According to LAK on r²SCAN geometries, a Ga atom (bonded to 4 O; 3.08 Å from the defect) at interstitial H (charge -1; as a hydroxyl; nearest metals Zn at 2.4 Å, Zn at 2.4 Å, Ga at 2.6 Å, In at 2.7 Å and Ga at 3.0 Å) in a-In–Ga–Zn–O with cation ratio In:Ga:Zn = 1:3:6 (remark: such values missed their lab check; a learned potential made the glass; metals trap two of the electrons, and in HSE06 such forms are almost never as stable as charge +1; includes a lasting rearrangement of the glass; the sign means little, as η is near 1) has a quadrupole coupling C_Q of ⁷¹Ga of 16.3 MHz.
According to LAK on r²SCAN geometries, a Ga atom (bonded to 4 O; 3.22 Å from the defect) at an O vacancy holding two H (charge 0; as two H on metals; the missing O was bonded to 1 Ga and 3 Zn; nearest metals Zn at 1.7 Å, Zn at 2.0 Å, Ga at 2.3 Å, Zn at 2.9 Å and Ga at 3.2 Å) in amorphous In-Ga-Zn oxide (In:Ga:Zn = 1:3:2) (remark: such values missed their lab check; a learned potential made the glass) has a quadrupole coupling C_Q of ⁷¹Ga of -19.3 MHz.
According to LAK on r²SCAN geometries, a Ga atom (bonded to 4 O at 1.82 to 1.87 Å) (the highest in coupling of 3 such) in a-In–Ga–Zn–O with cation ratio In:Ga:Zn = 4:1:1 (defect-free, quenched sample 5) (remark: such values missed their lab check; a learned potential made the glass; the sign means little, as η is near 1) has a quadrupole coupling C_Q of ⁷¹Ga of 11.0 MHz.
According to LAK on r²SCAN geometries, a Ga atom (bonded to 5 O at 1.90 to 2.06 Å) in a-In–Ga–Zn–O with cation ratio In:Ga:Zn = 2:3:1 (defect-free, quenched sample 6) (remark: such values missed their lab check; a learned potential made the glass) has a quadrupole coupling C_Q of ⁷¹Ga of 12.5 MHz.
At the LAK on r²SCAN geometries level, a Ga atom (bonded to 4 O at 1.79 to 1.90 Å) in amorphous In-Ga-Zn oxide (In:Ga:Zn = 3:2:1) (defect-free, quenched sample 7) (remark: such values missed their lab check; a learned potential made the glass) shows a quadrupole coupling C_Q of ⁷¹Ga of -26.0 MHz.
At the LAK on r²SCAN geometries level, a Ga atom (bonded to 4 O; 2.41 Å from the defect) at interstitial H (charge +1; as a hydroxyl; nearest metals Ga at 2.2 Å, Ga at 2.4 Å, Ga at 2.6 Å, Ga at 3.1 Å and Zn at 3.3 Å) in amorphous ternary oxide containing gallium and zinc in a mole ratio of 2 to 1 (remark: such values missed their lab check; a learned potential made the glass) shows a quadrupole coupling C_Q of ⁷¹Ga of -14.7 MHz.
According to HSE06 on r²SCAN geometries, a Ga atom (bonded to 4 O; 2.68 Å from the defect) at an O vacancy (charge +2; the missing O was bonded to 3 Ga; nearest metals Ga at 2.0 Å, Ga at 2.1 Å, Ga at 2.7 Å, Ga at 2.7 Å and Zn at 3.2 Å) in amorphous ternary oxide containing gallium and zinc in a mole ratio of 5 to 1 (remark: such values missed their lab check; a learned potential made the glass) has a quadrupole coupling C_Q of ⁷¹Ga of 13.7 MHz.
At the DFT (r2SCAN) level, a Ga atom (bonded to 4 O; to 5 O without the defect; 2.37 Å from the defect) at an O vacancy (charge 0; the missing O was bonded to 3 Ga; nearest metals Ga at 1.5 Å, Ga at 1.8 Å, Ga at 2.4 Å, Ga at 2.9 Å and In at 3.6 Å) in amorphous In-Ga oxide (In:Ga = 1:5) (remark: such values missed their lab check; a learned potential made the glass) shows a quadrupole coupling C_Q of ⁷¹Ga of 18.1 MHz and a field-gradient asymmetry η of 0.55.
According to DFT (r2SCAN), a Ga atom (bonded to 4 O; 3.96 Å from the defect) at interstitial H (charge -1; as H on metal; nearest metals Zn at 1.6 Å, Zn at 2.2 Å, Zn at 2.4 Å, Zn at 2.8 Å and Ga at 2.8 Å) in amorphous ternary oxide containing gallium and zinc in a mole ratio of 1 to 1 (remark: such values missed their lab check; a learned potential made the glass; usually not the lowest form at this charge; includes a lasting rearrangement of the glass; the sign means little, as η is near 1) has a quadrupole coupling C_Q of ⁷¹Ga of 19.3 MHz and a field-gradient asymmetry η of 0.96.
According to DFT (r2SCAN), a Ga atom (bonded to 5 O; 3.22 Å from the defect) at an O vacancy with one H 3.5 Å away (charge -1; as H on metal; the missing O was bonded to 1 In and 2 Ga; the metals nearest to the vacant site are In at 1.5 Å, Ga at 1.7 Å, In at 2.6 Å, Ga at 2.9 Å and Ga at 3.2 Å) in a-In–Ga–Zn–O with cation ratio In:Ga:Zn = 1:2:1 (remark: such values missed their lab check; a learned potential made the glass; metals trap two of the electrons, and in HSE06 such forms are almost never as stable as charge +1) has a quadrupole coupling C_Q of ⁷¹Ga of 6.1 MHz and a field-gradient asymmetry η of 0.28.
At the DFT (r2SCAN) level, a Ga atom (bonded to 5 O; 2.69 Å from the defect) at an O vacancy (charge +2; the missing O was bonded to 2 Ga; nearest metals Ga at 2.2 Å, Ga at 2.7 Å, Ga at 2.9 Å, In at 3.4 Å and In at 3.5 Å) in amorphous In-Ga oxide (In:Ga = 1:2) (remark: such values missed their lab check; a learned potential made the glass) shows a quadrupole coupling C_Q of ⁷¹Ga of 19.5 MHz and a field-gradient asymmetry η of 0.32.
According to r²SCAN with semicore states, a Ga atom (bonded to 5 O at 1.85 to 2.18 Å) in amorphous ternary oxide containing indium and gallium in a mole ratio of 2 to 1 (defect-free, quenched sample 5) (remark: such values missed their lab check; a learned potential made the glass) has a quadrupole coupling C_Q of ⁷¹Ga of 20.9 MHz.